Compound & Symmetry & System & Method & Remark & ΔE_f [eV/atom] \\
\hline
In2NiZn & P-3m1, no. 164 & - & PET-OMat-S (machine-learned potential) & - & -0.06 \\
Ta2NbN3 & Pmm2 & - & PBEsol & - & -1.37 \\
InLaO4Sr & I4mm, no. 107 & - & PBE & - & -2.55 \\
ordered Co2Sb0.75As0.25 & P4mm, no. 99 & in the ferromagnetic phase & optB86b-vdW & doubtful: it includes the strain energy of another functional's geometry & 0.05 \\
monoclinic barium bismuth oxide & C2/m, no. 12 & - & r2SCAN & - & -2.03 \\
ordered GaAs0.75Sb0.25 & Amm2, no. 38 & - & vdW-DF-C09 & - & -0.24 \\
LaLuO3 & P3m1 & - & revTPSS & doubtful: it includes the strain energy of another functional's geometry & -3.46 \\
WSe3 & P6/mmm & - & PBEsol & - & 0.20 \\
GeSi5W3 & Cm, no. 8 & - & PET-MAD-S 1.6 (machine-learned potential) & - & -0.22 \\
AlGa2P3 & P63mc, no. 186 & - & PBE & - & -0.48 \\
Mn2Pd & P-3m1, no. 164 & - & PET-OMat-S (machine-learned potential) & not the ground state & 0.06 \\
TiSiC2 & P63mc & - & AM05+SOC & doubtful: it includes the strain energy of another functional's geometry & -0.06 \\
Hf2NbMoN4 & P3m1 & - & PBE & - & -1.00 \\
Al3N2P & P3m1, no. 156 & - & LDA & - & -1.16 \\
Li2TaSbO6 & R3 & - & PBE & - & -2.16 \\
ordered Hf0.5Zr0.5O2 & Pmmn, no. 59 & - & PBEsol & doubtful: it includes the strain energy of another functional's geometry & -3.60 \\